compound  system  theory  remark  result
Si(111) with one H bonded to every outermost Si atom  etch step (*Si)GeH3 + HCl(g) → *SiH + GeH3Cl(g) (HCl breaking the last Ge-Si back bond), A = 1.15 nm² per surface cell  RPBE//r2SCAN+rVV10  not checked against measurements  E_ads of the reactant prior to reaction (more negative = stronger binding) 0.06 eV; E_rxn, isolated reactants to isolated products -0.40 eV; reaction energy with products still adsorbed, relative to the separated reactants -0.35 eV; desorption energy of the volatile product -0.05 eV
clean Si(001)-(2×1) with a single subsurface As dopant atom just under the site  reaction SiH2Cl2(g) → SiHCl2* + H* (dissociative adsorption) at the two atoms of one dimer (bare Si and bare Si), lateral cell area of 2.36 nm²  HSE06-D3(BJ)//r2SCAN+rVV10  not checked against measurements; its electronic state is in doubt  adsorption energy before reaction, E(adsorbed) − E(separated) -0.46 eV; overall reaction energy, from the separated reactants to the product -2.24 eV; energy of the product at the best site found, relative to the separated reactants -2.48 eV
clean Ge(001)-2×1  reaction Si3H8(g) → Si2H5* + SiH3* (dissociative adsorption; the two halves go to facing atoms of two dimer rows) at whichever two nearby dimer atoms give the lowest path (bare Ge and bare Ge), 2.56 nm² cell  rev-vdW-DF2//r2SCAN+rVV10  not checked against measurements  adsorption energy before reaction, E(adsorbed) − E(separated) -0.61 eV; overall reaction energy, from the separated reactants to the product -1.32 eV; energy of the product at the best site found, relative to the separated reactants -1.77 eV
monolayer MoS2  etch step Cl2(g) → Cl (held as an anion, near the surface but with no covalent bond to it) + Cl (on 1 S) (Cl2 breaking its Cl-Cl bond), A = 1.40 nm² per surface cell  HSE06-D3(BJ)//r2SCAN+rVV10  not checked against measurements  E_ads of the reactant prior to reaction (more negative = stronger binding) -0.30 eV; reaction energy ΔEr from the isolated reactants to the product 0.98 eV
clean Si(001)-2×1  reaction H2O(g) → OH* + H* (dissociative adsorption; OH goes to the Si atom and H to the Ge atom) at the two atoms of one dimer (bare Si and bare Ge), 2.36 nm² cell  r2SCAN+rVV10  not checked against measurements  adsorption energy before reaction, E(adsorbed) − E(separated) -0.95 eV; overall reaction energy, from the separated reactants to the product -2.29 eV
β-Si₃N₄(0001) with NH₂ and NH coverages of 6.0 and 6.0 nm⁻²  etch step (*N)2(*NH)Si(CH3) + HF(g) → (*N)2SiF(CH3)···*NH2 (HF adding across the Si-N back bond (to *NH)), 1.50 nm² slab model  HSE06-D3(BJ)//r2SCAN+rVV10 with a CCSD(T) cluster correction  not checked against measurements  E_ads = E(surface + reactant) − E(surface) − E(reactant) -0.71 eV; energy of the product state with respect to the non-interacting reactants 0.64 eV
low-quartz SiO₂ (0001) surface covered with geminal silanols at 9.7 OH groups per nm²  etch step (*O)SiF3 + Cl2(g) → *OCl + SiClF3(g) (Cl2 breaking the last Si-O back bond; once the site has reacted with 1 HF), 1.44 nm² slab model  HSE06-D3(BJ)//r2SCAN+rVV10 with a ωB97M-V cluster correction  not checked against measurements  E_ads = E(surface + reactant) − E(surface) − E(reactant) -0.20 eV; E(separated products) − E(separated reactants) 1.60 eV; relative energy of the adsorbed product state (separated reactants = 0) 1.16 eV; desorption energy E_des of the volatile product 0.44 eV
Mo(110), with half a layer of O in threefold hollows (2×1)  etch step *Mo + *OH + HF(g) → *Mo-F + H2O(g) (HF turning OH into H2O; once the site has reacted with 1 HF), A = 1.12 nm² per surface cell  rev-vdW-DF2//r2SCAN+rVV10  not checked against measurements  E_ads of the reactant prior to reaction (more negative = stronger binding) -0.54 eV; E_rxn, isolated reactants to isolated products 0.46 eV; energy of the separated products relative to the separated reactants, at the most favourable site found 0.12 eV; reaction energy with products still adsorbed, relative to the separated reactants -0.22 eV